Simulation summary

Crystal, Case, Functional, Remark, Zirconium 3d5/2 ionisation energy referred to the adsorbate-free surface's vacuum level after calibration against a single measured line [eV]
"hydroxylated monoclinic ZrO2(-111), with 4.5 bridging OH per nm²", "Zr atom (in C6H18N3Zr; bonded to 3 N, and to 2 O of the surface) of the adsorbed product of the step O-H* + Zr(NMe2)4 → O-Zr(NMe2)3* + HNMe2, coverage 0.75 per nm²", PBEsol ΔSCF on r2SCAN+rVV10 geometries, "its lab check passed, but had no case like this; its calibration, in a metal, may not carry over; the product may have lower forms; less sure for a transition metal in a compound", 184.99